formula & symmetry & case & functional & remark & result & expt. \\
\hline
alpha-aluminum(III) oxide & - & Hf-for-Al substitution, in its lowest form at each charge & r²SCAN & not checked against measurements & transition level above valence band (+1/0) 5.94 eV; pressure coefficient of the transition level's height above the valence band (+1/0) 6 meV/GPa; pressure coefficient of the transition level's depth below the conduction band (+1/0) 44 meV/GPa & - \\
3C-carborundum & No. 216 & H in an interstitial position, in its lowest form at each charge & DD-r2SCAN & not checked against measurements & transition level above valence band (+1/-1) 1.86 eV; pressure coefficient of the transition level's height above the valence band (+1/-1) 2 meV/GPa; pressure coefficient of the transition level's depth below the conduction band (+1/-1) -4 meV/GPa & - \\
zinc-blende gallium monoarsenide & No. 216 & H in an interstitial position neighboring a B-for-Ga substitution, in its lowest form at each charge & HSE & - & transition level above valence band (0/-1) 0.57 eV; pressure coefficient of the transition level's height above the valence band (0/-1) -38 meV/GPa; pressure coefficient of the transition level's depth below the conduction band (0/-1) 156 meV/GPa & - \\
O interstitial in amorphous In-Ga-Zn-O (In:Ga:Zn = 4:1:1) & - & at a site where it rests at charge 0 as a peroxide ion, with O bonded to Zn at 2.08 Å, In at 2.16 Å, and O bonded to In at 2.18 Å, In at 2.31 Å, Zn at 2.36 Å & HSE & a learned potential made the glass; not checked against measurements, and a related check on crystals missed; one site in one model & transition level above valence band (0/-2) 1.73 eV & - \\
substitutional Ta on the Mo site with an adjacent H adatom in freestanding single-layer 2H-MoS$_2$ & - & - & r2SCAN+rVV10 & the same atoms are lower as another defect; such values missed their lab check & transition level above valence band (0/-1) 1.96 eV; transition level below conduction band (0/-1) -0.20 eV; transition level relative to the vacuum level (0/-1) -4.20 eV & - \\
HfZrO4 & Pc & Cu on Hf's site, an ordered alloy, in its lowest form at each charge & HSE & not checked against measurements & transition level above valence band (-1/-2) 1.42 eV; pressure coefficient of the transition level's height above the valence band (-1/-2) 17 meV/GPa; pressure coefficient of the transition level's depth below the conduction band (-1/-2) -6 meV/GPa & - \\
α-quartz silicon(IV) oxide & No. 154 & Au-for-Si substitution, net spin 0 μB at charge -1 and 1 μB at charge -2 & DD-r2SCAN & - & transition level above valence band (-1/-2) 7.66 eV; transition level below conduction band (-1/-2) 2.92 eV & - \\
β-gallium sesquioxide & No. 12 & C-for-O substitution, in its lowest form at each charge & r²SCAN & not checked against measurements & transition level above valence band (+4/0) 1.34 eV; pressure coefficient of the transition level's height above the valence band (+4/0) -6 meV/GPa; pressure coefficient of the transition level's depth below the conduction band (+4/0) 51 meV/GPa & - \\
ferroelectric orthorhombic hafnium(IV) oxide & - & S-for-O substitution, on the 4a site with 3 Hf + 1 O neighbours at a mean 2.21 Å & G0W0@r2SCAN + r2SCAN relaxation energies & the host's gap may be too narrow; the carriers probably lie mostly on the host's atoms; not converged with the cell's size; not checked against measurements & transition level above valence band (+2/0) 1.97 eV & - \\
InGaZnO4 & P2/m & F on O's site next to N on O's site, with its cations ordered, in its lowest form at each charge & r²SCAN & the pair may not be bound; its two charges lie on unlike sites or axes; one charge would lose its carrier to a band; not checked against measurements & transition level above valence band (+3/+1) -0.54 eV; pressure coefficient of the transition level's height above the valence band (+3/+1) -39 meV/GPa; pressure coefficient of the transition level's depth below the conduction band (+3/+1) 59 meV/GPa & - \\
Cr substituting for Zr in free-standing monolayer 1T-ZrS$_2$ & - & - & dielectric-dependent range-separated hybrid r2SCAN & a shallow level, mostly set by the cell's size; depends on the cell's size; one charge is never the lowest in HSE06 (negative U); such values missed their lab check & transition level above valence band (0/-1) 0.63 eV; transition level below conduction band (0/-1) 2.23 eV; transition level relative to the vacuum level (0/-1) -6.88 eV & - \\
N atom adsorbed on the surface of a freestanding 1T-HfS$_2$ monolayer & - & - & rev-vdW-DF2 & the same atoms are lower as another defect; such values missed their lab check & transition level above valence band (+1/0) 0.22 eV; transition level below conduction band (+1/0) 1.00 eV; transition level relative to the vacuum level (+1/0) -6.30 eV; transition level above valence band (0/-1) 0.86 eV; transition level below conduction band (0/-1) 0.36 eV; transition level relative to the vacuum level (0/-1) -5.66 eV & - \\
beta-trisilicon tetranitride & - & Sb-for-Si substitution & r2SCAN with HSE06 band edges & the host's gap may be too narrow; this method missed its lab check & transition level above valence band (+1/-1) 2.87 eV; transition level below conduction band (+1/-1) 2.89 eV & - \\
zinc-blende gallium monophosphide & - & Sn-for-P substitution & G0W0@r2SCAN + r2SCAN relaxation energies & not converged with the cell's size; not checked against measurements & transition level above valence band (+1/0) 0.38 eV; transition level above valence band (0/-1) 0.74 eV & GaP (zincblende, F-43m): defect level below the conduction band 65 meV (for Sn, donor) \\
diamond cubic elemental silicon & - & Ir on a lattice site & r2SCAN with HSE06 band edges & spin-orbit coupling matters here, and is left out; less sure for a partly filled d or f shell & transition level above valence band (+1/0) 0.63 eV; transition level below conduction band (+1/0) 0.51 eV & Si (Fd-3m): defect level below the conduction band 0.62 eV (for Ir, donor, substitutional, DLTS) \\
substitutional V at the W site in freestanding monolayer 2H-WSe$_2$ under 4% biaxial tensile strain & - & - & rev-vdW-DF2 & such values missed their lab check & transition level above valence band (0/-1) 0.49 eV; transition level below conduction band (0/-1) 0.61 eV; transition level relative to the vacuum level (0/-1) -4.94 eV & - \\
monoclinic ZrO2 & P21/c & Hg on Zr's site, net spin 1 μB at charge -3 and 0 μB at charge -4 & HISS & one charge is never the lowest (negative U); it has rearranged away from the named sites; this method missed its lab check & transition level above valence band (-3/-4) 4.47 eV; transition level below conduction band (-3/-4) 1.67 eV & - \\
free-standing 2H-MoTe$_2$ monolayer with Mo replacing one Te atom and a neighbouring Te atom missing from the same plane & - & - & r2SCAN+rVV10 & the same atoms are lower as another defect; such values missed their lab check & transition level above valence band (+1/0) 0.09 eV; transition level below conduction band (+1/0) 1.08 eV; transition level relative to the vacuum level (+1/0) -4.99 eV; transition level above valence band (0/-1) 0.73 eV; transition level below conduction band (0/-1) 0.44 eV; transition level relative to the vacuum level (0/-1) -4.34 eV & - \\
2H-aluminium nitride & - & vacant N site, net spin 1 μB at charge 0 and 0 μB at charge -1 & HISS & the spin is unsure; this method missed its lab check & transition level above valence band (0/-1) 5.41 eV; transition level below conduction band (0/-1) 1.21 eV & - \\
O2 on Se's site in free-standing monolayer PdSe2 (pentagonal) & - & - & dielectric-dependent range-separated hybrid r2SCAN & the same atoms are lower as another defect; a charge is only barely stable; such values missed their lab check & transition level above valence band (+1/0) 0.06 eV; transition level below conduction band (+1/0) 2.74 eV; transition level relative to the vacuum level (+1/0) -6.24 eV & - \\
anatase titanium(IV) oxide & No. 141 & K in an interstitial position & DD-RSH-CAM & a lower state may be missing; this method missed its lab check & transition level above valence band (+1/0) 4.21 eV; transition level below conduction band (+1/0) 0.45 eV & - \\
single Mo atom adsorbed on a suspended h-BN monolayer & - & - & HSE & such values missed their lab check & transition level above valence band (+1/0) 1.49 eV; transition level relative to the vacuum level (+1/0) -5.08 eV & - \\
ceria (ceric oxide) & No. 225 & Ti-for-Ce substitution & HSE & less sure for a partly filled d or f shell; r2SCAN misplaces the host's 4f levels; the host's gap may be too narrow; this method missed its lab check & transition level above valence band (+4/+3) 0.69 eV; transition level below conduction band (+4/+3) 2.94 eV; transition level above valence band (+3/+2) 1.18 eV; transition level below conduction band (+3/+2) 2.45 eV; transition level above valence band (+2/0) 1.58 eV; transition level below conduction band (+2/0) 2.05 eV & - \\
adsorbed H adatom on a free-standing single puckered layer of SnS & - & - & HSE & one charge is never the lowest in HSE06 (negative U); such values missed their lab check & transition level above valence band (+1/0) 1.62 eV; transition level below conduction band (+1/0) 0.61 eV; transition level relative to the vacuum level (+1/0) -3.59 eV; transition level above valence band (0/-1) 0.99 eV; transition level below conduction band (0/-1) 1.25 eV; transition level relative to the vacuum level (0/-1) -4.22 eV & - \\
Si2CN4 & Aea2 & interstitial B & DD-RSH-CAM & a lower state may be missing; this method missed its lab check & transition level above valence band (-1/-2) 5.48 eV; transition level below conduction band (-1/-2) 1.99 eV & - \\
free-standing monolayer phosphorene with an Bi adatom & - & - & r2SCAN+rVV10 & such values missed their lab check & transition level above valence band (+1/0) 0.38 eV; transition level below conduction band (+1/0) 0.65 eV; transition level relative to the vacuum level (+1/0) -4.81 eV; transition level above valence band (0/-1) 1.20 eV; transition level below conduction band (0/-1) -0.17 eV; transition level relative to the vacuum level (0/-1) -4.00 eV & - \\
Li adatom defect in free-standing monolayer MoSe$_2$ (2H phase) & - & - & r2SCAN+rVV10 & such values missed their lab check & transition level above valence band (+1/0) 1.19 eV; transition level below conduction band (+1/0) 0.38 eV; transition level relative to the vacuum level (+1/0) -4.39 eV & - \\
magnesium monoxide (MgO) & No. 225 & interstitial O, in its lowest form at each charge & r²SCAN & not checked against measurements & transition level above valence band (+1/0) 0.09 eV; pressure coefficient of the transition level's height above the valence band (+1/0) 2 meV/GPa; pressure coefficient of the transition level's depth below the conduction band (+1/0) 59 meV/GPa & - \\
added Ir atom in a-SiO$_2$ & - & mean over cells' lowest sites & HSE06 on r2SCAN geometries & not checked against measurements; a learned potential made the glass & transition level above valence band (+3/+2) 0.22 eV; transition level above valence band (+2/+1) 2.01 eV; transition level above valence band (+1/0) 3.34 eV; transition level above valence band (0/-1) 5.23 eV & - \\
vacancy on an inner site of S in free-standing monolayer TiS3 & - & - & HSE & such values missed their lab check & transition level above valence band (+2/+1) -0.17 eV; transition level below conduction band (+2/+1) 1.26 eV; transition level relative to the vacuum level (+2/+1) -5.94 eV & - \\
tungstenite (tungsten(IV) sulfide) & No. 194 & K-for-W substitution & r2SCAN+rVV10 with HSE06 band edges & not converged with the cell's size; a charge may not be stable; a lower state may be missing & transition level above valence band (-2/-3) 1.52 eV; transition level below conduction band (-2/-3) 0.06 eV & - \\
bixbyite diindium trioxide & - & interstitial O, net spin 1 μB at charge +1 and 0 μB at charge 0 & HSE & - & transition level above valence band (+1/0) 1.03 eV; transition level below conduction band (+1/0) 1.57 eV & - \\